Simulation summary

a (0 0 1)-oriented IrGe surface (Pnma) (12.5 Å film) was studied in r2SCAN, where its WF equals 4.70 eV.

Re substituting for W (site 1 of 2) in MoW3S8 (Imm2) (1 in 6) was studied in PET-OMAD-S+D3(BJ) (machine-learned potential), where its substitution energy equals 1.25 eV.